Calculated properties

According to r2SCAN with HSE06 band edges, Sn-site Ni (NiSn) in rutile SnO$_2$ (under the most favorable growth conditions for the defect) has a formation energy with Fermi level in mid gap of 2.14 eV.

According to r2SCAN with HSE06 band edges, N on O's site in Ba3Sc4O9 (R-3m) (site 18h at 0.16 0.84 0.78, in the growth that favours it most) has a formation energy with Fermi level in mid gap of 1.58 eV.

According to r2SCAN with HSE06 band edges, O-site N (NO) in Ca$_2$SnO$_4$ (No. 55) (4g site at (0.23, 0.05, 0), under growth conditions most favorable to the defect) has a formation energy with Fermi level in mid gap of 2.94 eV.

At the r2SCAN with HSE06 band edges level, O vacancy in CaPdP2O7 (Imma) (site 16j at 0.22 0.14 0.44, in the growth that favours it most) (remark: further charges may be stable) shows a formation energy with Fermi level in mid gap of 2.20 eV.

According to r2SCAN with HSE06 band edges, a Ge antisite on the Mg site (GeMg) in orthorhombic MgGeN$_2$ (under the most favorable growth conditions for the defect) (remark: further charges may be stable) has a formation energy with Fermi level in mid gap of 1.84 eV.

At the r2SCAN+rVV10 with HSE06 band edges level, Ag-site Sr (SrAg) in AgCd$_2$InS$_4$ (No. 121) (under the most favorable growth conditions for the defect) shows a formation energy with Fermi level in mid gap of 1.05 eV.

According to r2SCAN with HSE06 band edges, a Cu vacancy (VCu) in AgCuAl$_2$O$_4$ (No. 187) (under the most favorable growth conditions for the defect) has a formation energy with Fermi level in mid gap of 0.53 eV.

At the r2SCAN with HSE06 band edges level, Mg on Cu's site in Cu2InAlSe4 (I-42m) (in the growth that favours it most) shows a formation energy with Fermi level in mid gap of 0.26 eV.

According to r2SCAN with HSE06 band edges, S-site F (FS) in Sc$_2$O$_2$S (No. 194) (under the most favorable growth conditions for the defect) (remark: further charges may be stable) has a formation energy with Fermi level in mid gap of 0.06 eV.

At the r2SCAN+rVV10 with HSE06 band edges level, S-site N (NS) in AgCdInS$_3$ (No. 8) (2a (0.17, 0, 0.91), allowed μ$_i$ giving the lowest defect ΔH$_f$) (remark: further charges may be stable) shows a formation energy with Fermi level in mid gap of 3.41 eV.

At the r2SCAN with HSE06 band edges level, H in an interstitial position (H$_{i}$) in Sr$_2$Zn$_2$O$_2$SeS (No. 156) (under the most favorable growth conditions for the defect) shows a formation energy with Fermi level in mid gap of 1.01 eV.

At the r2SCAN with HSE06 band edges level, Si on Be's site in Be2GeSiAs4 (I-4) (site 2a at 0 0 0, in the growth that favours it most) (remark: further charges may be stable) shows a formation energy with Fermi level in mid gap of 1.22 eV.